[PBEsol] Pt₃Ti₂Zr₃ (P6₃/mcm), neutral Zr self-interstitial, 32-atom cell, from the pure elements: defect formation energy = 2.50 eV
[r2SCAN+rVV10] AlF₆Fe (P3̄1c), neutral antisite Al on the Fe sublattice, 48-atom cell, from the pure elements (remark: doubtful: it includes the strain energy of another functional's geometry): defect formation energy = -4.79 eV
[r2SCAN+D3(BJ)-ATM] Pt₃Ru₅ (Cmm2), neutral antisite Pt on the Ru sublattice (next to 6 Pt and 6 Ru), 32-atom cell, Ru-rich: defect formation energy = 0.16 eV
[r2SCAN+D3(BJ)-ATM] ordered Y₃Sc₀.₅Ga₀.₅N₄ (P2/m), neutral interstitial Li atom, 32-atom cell, from the pure elements (remark: doubtful: a reported test of magnetic order or of stability may not show what is said of it): defect formation energy = 0.52 eV
[vdW-DF-C09] CrFeRh₁₄ (P4/mmm), neutral Rh monovacancy (site 5 of 5), 32-atom cell, from the pure elements (remark: doubtful: it includes the strain energy of another functional's geometry): defect formation energy = 2.57 eV
[LDA] In3Ga4AlP8 (Pm), neutral Ga-on-In antisite (site 1 of 3), 32-atom cell, from the pure elements (remark: doubtful: it includes the strain energy of another functional's geometry): defect formation energy = -0.25 eV
[r2SCAN+rVV10] As₂BaMnO₈ (C2/m), neutral interstitial H atom, 36-atom cell, from the pure elements (remark: not the ground state; doubtful: it includes the strain energy of another functional's geometry): defect formation energy = -0.40 eV
[r2SCAN+SOC] Mo₁₄NbTi (Cmmm), neutral Mo monovacancy (site 6 of 6), 32-atom cell, from the pure elements (remark: doubtful: it includes the strain energy of another functional's geometry): defect formation energy = 3.41 eV
[HSE06] In₆La₅Y (C2/m), neutral In monovacancy (next to 6 In, 7 La and 1 Y), 24-atom cell, from the pure elements (remark: doubtful: it includes the strain energy of another functional's geometry): defect formation energy = 1.58 eV
[PBEsol] Al₃NbPt₁₂ (P4/mmm), neutral Pt monovacancy (site 4 of 5), 32-atom cell, from the pure elements: defect formation energy = 1.85 eV
[MACE-MPA-0 (machine-learned potential)] HfZrTa2Se8, neutral Se vacancy (next to 2 Hf and 1 Ta) in a sheet, 36-atom cell, from the pure elements: defect formation energy = 2.57 eV
[r2SCAN+D3(BJ)-ATM] AgAu₂SrZn₂ (P3̄m1), neutral Sr monovacancy, 36-atom cell, from the pure elements (remark: doubtful: it includes the strain energy of another functional's geometry): defect formation energy = 3.70 eV